{"formula": "disilicon dinitride oxide (Si2N2O)", "sg": "#36", "case": "P substitutional on Si, spin state with total moment 0 μB for defect charge -1 and 1 μB for defect charge -2", "xc": "DD-r2SCAN", "remark": "it has rearranged away from the named sites; one charge is never the lowest (negative U); other motions may carry the capture; one vibration describes it poorly; from an extrapolated curve; such barriers missed their lab check, and real ones can be far lower", "Marcus capture barrier (hole capture at charge -2) [eV]": 2.22}
{"formula": "tetragonal SrTiO3", "sg": "I4/mcm", "case": "Ru on Ti's site, net spin 2 μB at charge +2 and 3 μB at charge +1", "xc": "DFT-r2SCAN", "remark": "depends on the cell's size; may include a distortion of the host itself; from an extrapolated curve; such barriers missed their lab check, and real ones can be far lower", "Marcus capture barrier (electron capture at charge +2) [eV]": 0.87, "classical capture barrier from the configuration-coordinate curves (hole capture at charge +1) [eV]": 0.10, "Marcus capture barrier (hole capture at charge +1) [eV]": 0.11}
{"formula": "rutile tin(IV) oxide", "sg": "#136", "case": "vacancy on the Sn sublattice, spin-polarized, total moment 1 μB at charge state -1 and 2 μB at charge state -2, not the lowest-energy structure but a metastable one at charge state -1", "xc": "DD-r2SCAN", "remark": "may be a broken-symmetry spin state; one charge is never the lowest (negative U); the carrier changes its orbital on the way; such barriers missed their lab check, and real ones can be far lower", "Marcus capture barrier (electron capture at charge -1) [eV]": 0.03, "Marcus capture barrier (hole capture at charge -2) [eV]": 0.24}
{"formula": "rutile (titanium(IV) oxide)", "case": "Al substitutional on Ti, spin state with total moment 1 μB for defect charge 0 and 0 μB for defect charge -1", "xc": "HISS", "remark": "depends on the cell's size; from an extrapolated curve; such barriers missed their lab check, and real ones can be far lower", "Marcus capture barrier (electron capture at charge 0) [eV]": 0.43}
{"formula": "wurtzite aluminium nitride", "case": "Ag substitutional on Al, spin state with total moment 2 μB for defect charge 0 and 1 μB for defect charge -1", "xc": "DFT-r2SCAN", "remark": "such barriers missed their lab check, and real ones can be far lower", "Marcus capture barrier (hole capture at charge -1) [eV]": 0.39}
{"formula": "cubic diamond (carbon)", "case": "Au substitutional, spin state with total moment 2 μB for defect charge -1 and 1 μB for defect charge -2", "xc": "DFT-r2SCAN", "remark": "the carrier changes its orbital on the way; such barriers missed their lab check, and real ones can be far lower", "Marcus capture barrier (electron capture at charge -1) [eV]": 0.02}
{"formula": "zinc-blende GaP", "sg": "F-43m", "case": "As on Ga's site, net spin 1 μB at charge +1 and 0 μB at charge 0", "xc": "DFT-r2SCAN", "remark": "such barriers missed their lab check, and real ones can be far lower", "Marcus capture barrier (electron capture at charge +1) [eV]": 1.05, "classical capture barrier from the configuration-coordinate curves (hole capture at charge 0) [eV]": 0.97, "Marcus capture barrier (hole capture at charge 0) [eV]": 0.74}
{"formula": "cubic boron nitride", "case": "Zn substitutional on B, spin state with total moment 1 μB for defect charge 0 and 0 μB for defect charge -1", "xc": "DFT-r2SCAN", "remark": "such barriers missed their lab check, and real ones can be far lower", "Marcus capture barrier (hole capture at charge -1) [eV]": 0.10}
{"formula": "hexagonal lanthanum sesquioxide", "sg": "#164", "case": "Hf substitutional on La, spin-polarized, total moment 1 μB at charge state 0 and 0 μB at charge state -1, not the lowest-energy structure but a metastable one at charge state 0", "xc": "DFT-r2SCAN", "remark": "one charge is never the lowest (negative U); from an extrapolated curve; such barriers missed their lab check, and real ones can be far lower", "Marcus capture barrier (electron capture at charge 0) [eV]": 0.09}
{"formula": "indium gallium zinc oxide (InGaZnO4)", "sg": "#10", "case": "N substitutional on O paired with a Mg substitutional on Zn, cations ordered, O site, first shell of 2 Ga + 2 Zn with mean distance 1.99 Å, m_tot = 2 μB at q = +3 and 1 μB at q = +2, metastable (not lowest-energy) state at q = +3", "xc": "DFT-HSE06", "remark": "one charge is never the lowest (negative U); the pair isn't bound at some charges; such barriers missed their lab check, and real ones can be far lower", "Marcus capture barrier (electron capture at charge +3) [eV]": 0.11, "classical capture barrier from the configuration-coordinate curves (hole capture at charge +2) [eV]": 0.07, "Marcus capture barrier (hole capture at charge +2) [eV]": 0.07}
{"formula": "β-gallium sesquioxide", "sg": "#12", "case": "S substitutional on O, at the O site with 3 Ga neighbors (average distance 1.91 Å), spin moment 0 μB in the +2 charge state and 1 μB in the +1 charge state", "xc": "DFT-r2SCAN", "remark": "one charge is never the lowest (negative U); one vibration describes it poorly; the host also self-traps holes; from an extrapolated curve; such barriers missed their lab check, and real ones can be far lower", "Marcus capture barrier (hole capture at charge +1) [eV]": 0.20}
{"formula": "β-trisilicon tetranitride", "case": "Ta interstitial defect, spin state with total moment 3 μB for defect charge +2 and 2 μB for defect charge +1", "xc": "DFT-HSE06", "remark": "such barriers missed their lab check, and real ones can be far lower", "Marcus capture barrier (electron capture at charge +2) [eV]": 1.70, "classical capture barrier from the configuration-coordinate curves (hole capture at charge +1) [eV]": 2.00}